Calculated properties

glassy InGaZnO4, Zn atom (neighbours O at 1.92, 1.96 and 1.99 Å; H at 2.11 Å; nearest metal In at 2.79 Å; 2.11 Å from the defect) at an O vacancy holding one H (charge 0; as H on metal; the missing O was bonded to 1 In and 3 Zn; nearest metals In at 1.6 Å, Zn at 2.2 Å, Zn at 2.3 Å, Zn at 3.0 Å and In at 3.2 Å); LAK on r2SCAN geometries (remark: a learned potential made the glass; it may ionize in a larger cell; this form is never the stable one in HSE06); s-orbital spin population in the atom's PAW sphere 0.031 electrons; on-site p spin magnetisation within the PAW radius 0.034 electrons; net spin of d character in the atom's projector augmented-wave sphere 0.012 electrons